Computed values

compound & symmetry & system & theory & remark & result \\
\hline
CrP₂Se₆ & No. 146 & biaxial ε∥ = +3%, (0001) plane & GAM & - & density of states within about 0.2 eV of the Fermi level 0.548 states/eV per atom; spin polarisation near the Fermi level 88.92 %; largest spin moment on one atom 3.084 μB \\
Nd₂MnReSn₂ & No. 115 & - & DFT (PBEsol) & - & density of states within about 0.2 eV of the Fermi level 2.406 states/eV per atom; spin polarisation near the Fermi level 67.02 %; largest spin moment on one atom 3.042 μB \\
RuIrO₄ & No. 65 & uniaxial strain ∥ [010]: +3% & optB88-vdW & - & density of states within about 0.2 eV of the Fermi level 0.505 states/eV per atom; energy relative to the unstrained cell 12.13 meV/atom; uniaxial stress, positive in tension 11.65 GPa \\
VNi & No. 123 & uniaxial strain ∥ [001]: +0.5% & DFT-LDA & - & density of states within about 0.2 eV of the Fermi level 0.926 states/eV per atom; mean Fermi velocity 3.655 10⁵ m/s \\
Cu₃SbS₄ & No. 215 & - & optB88-vdW & - & density of states within about 0.2 eV of the Fermi level 0.490 states/eV per atom \\
Hg2ZnSe3 & P-3m1 & - & rVV10 & - & density of states within about 0.2 eV of the Fermi level 0.478 states/eV per atom \\
Mn₂AgSnTe₄ & No. 121 & - & DFT-LDA & - & density of states within about 0.2 eV of the Fermi level 0.512 states/eV per atom; largest spin moment on one atom 4.341 μB \\
Y₂RePt₃Si₄ & No. 115 & biaxial ε∥ = +1.5%, (001) plane & DFT (PBEsol) & - & density of states within about 0.2 eV of the Fermi level 0.371 states/eV per atom; energy relative to the unstrained cell 5.863 meV/atom; mean in-plane stress, positive in tension 3.726 GPa \\
Mn₂CoSi₃ & No. 65 & - & AM05 & not the ground state & density of states within about 0.2 eV of the Fermi level 0.820 states/eV per atom; spin polarisation near the Fermi level -35.20 %; largest spin moment on one atom 1.477 μB \\
ScNbMnFe & No. 131 & - & DFT (r2SCAN) & - & density of states within about 0.2 eV of the Fermi level 0.840 states/eV per atom; spin polarisation near the Fermi level -22.95 %; largest spin moment on one atom 3.067 μB \\
NaIn₂LaP₂ & No. 164 & - & vdW-DF2 & - & density of states within about 0.2 eV of the Fermi level 0.527 states/eV per atom \\
Nb₂TiN₃ & No. 71 & biaxial ε∥ = -3%, (100) plane & DFT (PBEsol) & - & density of states within about 0.2 eV of the Fermi level 0.439 states/eV per atom; energy relative to the unstrained cell 36.53 meV/atom; mean in-plane stress, positive in tension -19.75 GPa \\
B8 aluminum arsenide & - & - & r2SCAN-L & - & density of states within about 0.2 eV of the Fermi level 0.190 states/eV per atom; mean Fermi velocity 6.511 10⁵ m/s \\
VCo₆Ge & No. 123 & biaxial ε∥ = -1%, (001) plane & DFT (r2SCAN) & doubtful & density of states within about 0.2 eV of the Fermi level 1.022 states/eV per atom; spin polarisation near the Fermi level -45.47 %; largest spin moment on one atom 1.769 μB \\
NiCu2Sn4 & R-3m & - & DFT (r2SCAN) & - & density of states within about 0.2 eV of the Fermi level 0.380 states/eV per atom \\
PtCuPTe₂ & No. 36 & - & DFT-LDA & - & density of states within about 0.2 eV of the Fermi level 0.246 states/eV per atom \\
Hf₅ZrC₂P₂ & No. 38 & - & vdW-DF-C09 & - & density of states within about 0.2 eV of the Fermi level 0.349 states/eV per atom \\
Sr₂Cu₂SnGe₃ & No. 38 & - & LDA+SOC & - & density of states within about 0.2 eV of the Fermi level 0.356 states/eV per atom \\
TiAl3-type Pd₃In & No. 139 & [100]–[001] shear strain: +1.2% & DFT (r2SCAN) & - & density of states within about 0.2 eV of the Fermi level 0.383 states/eV per atom; mean Fermi velocity 6.829 10⁵ m/s; energy relative to the unstrained cell 0.592 meV/atom; shear stress 0.963 GPa \\
V₇Co & No. 200 & cell parameters taken from Ta₇Co & DFT (PBEsol) & - & density of states within about 0.2 eV of the Fermi level 1.734 states/eV per atom \\
PtSeTe & No. 156 & - & DFT-LDA & - & density of states within about 0.2 eV of the Fermi level 0.362 states/eV per atom; mean Fermi velocity 5.294 10⁵ m/s \\
niobium disulfide & No. 166 & uniaxial strain ∥ [1-100]: +4.5% & HSE06+D3(BJ) & - & density of states within about 0.2 eV of the Fermi level 0.453 states/eV per atom; mean Fermi velocity 5.898 10⁵ m/s; energy relative to the unstrained cell 17.16 meV/atom; uniaxial stress, positive in tension 6.487 GPa \\
Sc₂PdAl₄Ge₂ & No. 139 & - & DFT (r2SCAN) & - & density of states within about 0.2 eV of the Fermi level 0.335 states/eV per atom \\
FeCu₂Ga & No. 123 & - & MS-PBEl & - & density of states within about 0.2 eV of the Fermi level 0.495 states/eV per atom; mean Fermi velocity 4.073 10⁵ m/s; spin polarisation near the Fermi level -26.32 %; largest spin moment on one atom 1.911 μB \\
Ti₃Nb₃Ir₂ & No. 25 & - & DFT (r2SCAN) & - & density of states within about 0.2 eV of the Fermi level 0.815 states/eV per atom; shear modulus (Hill average) 81.50 GPa; Young's modulus (Hill average) 216.2 GPa; Poisson's ratio (Hill average) 0.327; longitudinal speed of sound in a polycrystal 5.549 km/s; transverse speed of sound in a polycrystal 2.816 km/s \\
LaRuSi2 & Cmcm & - & HISS & - & density of states within about 0.2 eV of the Fermi level 0.306 states/eV per atom \\
Cu5Al4 & I4/mmm & -3% uniaxial strain along [100], other dimensions held & DFT-LDA & - & density of states within about 0.2 eV of the Fermi level 0.312 states/eV per atom \\
W3Co2Al3 & P-62m & -2.4% biaxial strain in the (11-20) plane & DFT (r2SCAN) & - & density of states within about 0.2 eV of the Fermi level 0.599 states/eV per atom; energy relative to the unstrained cell 13.36 meV/atom; mean in-plane stress, positive in tension -5.969 GPa \\
UNi₂Si₂ & No. 129 & - & hybrid DFT (HSE06) & not the ground state & density of states within about 0.2 eV of the Fermi level 0.319 states/eV per atom; spin polarisation near the Fermi level 2.35 %; largest spin moment on one atom 1.929 μB \\
CaGa₂ & No. 191 & - & DFT-LDA & - & density of states within about 0.2 eV of the Fermi level 0.424 states/eV per atom; mean Fermi velocity 7.181 10⁵ m/s \\
Y₃Ru₂In & No. 123 & - & DFT-LDA & - & density of states within about 0.2 eV of the Fermi level 0.528 states/eV per atom \\
Ta₂NbIr₃In₃ & No. 38 & - & DFT (r2SCAN) & - & density of states within about 0.2 eV of the Fermi level 0.396 states/eV per atom \\